{"compound": "amorphous Al2O3 with 7.2 OH per nm²", "system": "surface Al atom (bonded to 5 O, and to O of the adsorbate; 2.0 Å below the adsorbate-free surface's top heavy atom) beside intact adsorbed hexafluoroacetylacetone (enol), coverage 0.90 per nm²", "method": "r2SCAN ΔSCF on r2SCAN+rVV10 geometries", "remark": "its lab check passed, but had no case like this; one small patch, and a learned potential made the glass; the surface is metastable, as it has a lower form", "core-level Al 2p3/2 binding-energy shift (relative to the substrate's own line) [eV]": 0.75, "initial-state part of the Al 2p3/2 shift (relative to the substrate's own line) [eV]": 0.68, "final-state (screening) part of the Al 2p3/2 shift (relative to the substrate's own line) [eV]": 0.07}